Fe2Pd in I4/mmm
functional: r2SCAN
density: 9.14 g cm⁻³
formation energy with respect to competing phases: 45 meV/atom
atomization energy per atom: 4.52 eV/atom
density of states at the Fermi level: 0.82 per eV per atom

tetragonal As2 Ba2 Ca1 F4 Zn2 in I4/mmm
functional: r2SCAN
density: 5.27 g cm⁻³
formation energy with respect to competing phases: 27 meV/atom
atomization energy per atom: 4.34 eV/atom

tetragonal magnesium tin telluride Mg2SnTe4 in I-4, (001) face
functional: r2SCAN+rVV10
surface energy per unit area: 0.44 J m⁻²

hexagonal BaMgBe4 intermetallic in P6/mmm
functional: PBEsol
bulk modulus K: 52 GPa

tetragonal Ba1 Li2 S4 Si1 in I-42m
functional: r2SCAN
magnetic moment per atom: 0.00 Bohr magnetons per atom

rhombohedral Na6LaBi3 intermetallic in R-3m
functional: HSE06
ΔH_f: -0.58 eV/atom

orthorhombic barium nickel phosphide BaNi3P7 in Imm2
functional: r2SCAN
ΔH_f: -0.33 eV/atom

V3Co2SiN in Fd-3m
functional: r2SCAN
maximum local magnetic moment: 1.08 μB
volume magnetization μ_0M: 0.49 T
magnitude of the spin polarization at the Fermi level: 35 %
energy of the lowest non-ferromagnetic order relative to the ferromagnetic state: 15.9 meV per magnetic atom